First-principles data

Compound	Symmetry	System	Method	Result
MgZn4Se2Te3	R3m	+2% uniaxial strain along [1-100]	SevenNet-l3i5 (machine-learned potential)	softest optical mode frequency at q = 0 (negative if unstable) 29.00 cm⁻¹
ZnAsS3	C2/m	+1.5% biaxial strain in the (001) plane	HSE06+D3	d_max from Zn to its first coordination shell 2.604 Å; lattice strain perpendicular to the (001) planes -0.614 %
TaPd2	Immm	+2.4% biaxial strain in the (001) plane	r2SCAN meta-GGA	softest optical mode frequency at q = 0 (negative if unstable) 106.0 cm⁻¹
In2Al2SbAs3	P-4m2	-	HSE06 hybrid DFT	softest optical mode frequency at q = 0 (negative if unstable) 41.69 cm⁻¹